{"compound": "Ni4PdPt", "space_group": "C2/m", "method": "PBEsol", "largest atomic moment [μB]": 0.73, "magnetisation [T]": 0.55, "size of the spin polarisation at Fermi level [%]": 78, "lead of parallel spins over the best other order [meV per magnetic atom]": 53}
{"compound": "Ti3Te", "space_group": "I-4", "method": "r²SCAN", "largest atomic moment [μB]": 0.11, "magnetisation [T]": 0.03, "size of the spin polarisation at Fermi level [%]": 10, "lead of parallel spins over the best other order [meV per magnetic atom]": 1}
{"compound": "CoMnTi2O6", "space_group": "P1, No. 1", "method": "r2SCAN+U", "largest atomic moment [μB]": 4.12, "magnetisation [T]": 0.22, "lead of parallel spins over the best other order [meV per magnetic atom]": -15.8}
{"compound": "NiCo2O6", "space_group": "C2/m", "method": "r2SCAN+U", "largest atomic moment [μB]": 1.02, "magnetisation [T]": 0.00, "lead of parallel spins over the best other order [meV per magnetic atom]": -17}
{"compound": "Ca2PbIrO6", "space_group": "P21/c, No. 14", "method": "r²SCAN", "largest atomic moment [μB]": 0.49, "magnetisation [T]": 0.00, "lead of parallel spins over the best other order [meV per magnetic atom]": -9}
{"compound": "VReF6", "space_group": "R-3, No. 148", "method": "PBE", "largest atomic moment [μB]": 1.96, "magnetisation [T]": 0.00}
{"compound": "MnCuGe", "space_group": "Pnma, No. 62", "method": "r²SCAN", "largest atomic moment [μB]": 3.75, "magnetisation [T]": 0.00, "size of the spin polarisation at Fermi level [%]": 0.0, "lead of parallel spins over the best other order [meV per magnetic atom]": -46}
{"compound": "MgMnWBr7", "space_group": "P2", "method": "r2SCAN+U+rVV10", "largest atomic moment [μB]": 4.53, "magnetisation [T]": 0.00, "lead of parallel spins over the best other order [meV per magnetic atom]": -1.3}
{"compound": "Li2CrH4", "space_group": "Pbam, No. 55", "method": "r²SCAN", "largest atomic moment [μB]": 2.22, "magnetisation [T]": 0.66, "size of the spin polarisation at Fermi level [%]": 36, "lead of parallel spins over the best other order [meV per magnetic atom]": 15}
{"compound": "PaPtGa", "space_group": "P-62m, No. 189", "method": "PBEsol", "largest atomic moment [μB]": 0.27, "magnetisation [T]": 0.08, "size of the spin polarisation at Fermi level [%]": 45, "lead of parallel spins over the best other order [meV per magnetic atom]": 4}
{"compound": "CsKFe2O4", "space_group": "C2221, No. 20", "method": "r²SCAN", "largest atomic moment [μB]": 3.48, "magnetisation [T]": 0.00, "lead of parallel spins over the best other order [meV per magnetic atom]": -488}
{"compound": "LiFeO(SO4)", "space_group": "P-1", "method": "r²SCAN", "largest atomic moment [μB]": 3.66, "magnetisation [T]": 0.00, "lead of parallel spins over the best other order [meV per magnetic atom]": -225.6}
{"compound": "LiCrTc2O6", "space_group": "R3, No. 146", "method": "r²SCAN", "largest atomic moment [μB]": 2.37, "magnetisation [T]": 0.34, "lead of parallel spins over the best other order [meV per magnetic atom]": -152}
{"compound": "ZnMnGa4Se8", "space_group": "P-4", "method": "r2SCAN+rVV10", "largest atomic moment [μB]": 4.25, "magnetisation [T]": 0.00, "lead of parallel spins over the best other order [meV per magnetic atom]": -8}
{"compound": "Fe11O16", "space_group": "P2/m, No. 10", "method": "r2SCAN+U", "largest atomic moment [μB]": 3.97, "magnetisation [T]": 0.55, "lead of parallel spins over the best other order [meV per magnetic atom]": -249}
{"compound": "MnCo", "space_group": "Pm-3m, No. 221", "method": "PBE", "largest atomic moment [μB]": 2.77, "magnetisation [T]": 2.02, "size of the spin polarisation at Fermi level [%]": 83, "lead of parallel spins over the best other order [meV per magnetic atom]": 58}
{"compound": "Cs2KMoCl6", "space_group": "Fm-3m, No. 225", "method": "r2SCAN+U+rVV10", "largest atomic moment [μB]": 2.14, "magnetisation [T]": 0.00, "lead of parallel spins over the best other order [meV per magnetic atom]": -2}
{"compound": "FeS16", "space_group": "P-4", "method": "PBE", "largest atomic moment [μB]": 1.53, "magnetisation [T]": 0.00, "lead of parallel spins over the best other order [meV per magnetic atom]": -2}
{"compound": "TiMo2Al", "space_group": "Fm-3m, No. 225", "method": "r²SCAN", "largest atomic moment [μB]": 0.26, "magnetisation [T]": 0.18, "size of the spin polarisation at Fermi level [%]": 12, "lead of parallel spins over the best other order [meV per magnetic atom]": 1}
{"compound": "FeSi", "space_group": "I-4m2, No. 119", "lab value": "FeSi (phase not stated): saturation moment per atom = 0.1 μB (5 K, disordered alloy, per Fe atom, magnetisation measurements)", "method": "r²SCAN", "largest atomic moment [μB]": 2.45, "magnetisation [T]": 0.00, "size of the spin polarisation at Fermi level [%]": 0.0, "lead of parallel spins over the best other order [meV per magnetic atom]": -34}
{"compound": "MnOCl", "space_group": "P21/m, No. 11", "method": "r2SCAN+U", "largest atomic moment [μB]": 3.37, "magnetisation [T]": 0.00, "lead of parallel spins over the best other order [meV per magnetic atom]": -28}
{"compound": "YCo4B4", "space_group": "P42/nmc, No. 137", "method": "r²SCAN", "largest atomic moment [μB]": 0.68, "size of the spin polarisation at Fermi level [%]": 51}
{"compound": "CaLaCo2O6", "space_group": "P21", "method": "r²SCAN", "remark": "the magnetic order is undecided", "largest atomic moment [μB]": 1.17, "magnetisation [T]": 0.11, "size of the spin polarisation at Fermi level [%]": 75}
{"compound": "Ti2TcFe", "space_group": "Fm-3m, No. 225", "method": "r²SCAN", "largest atomic moment [μB]": 1.39, "magnetisation [T]": 0.10, "size of the spin polarisation at Fermi level [%]": 40, "lead of parallel spins over the best other order [meV per magnetic atom]": 54}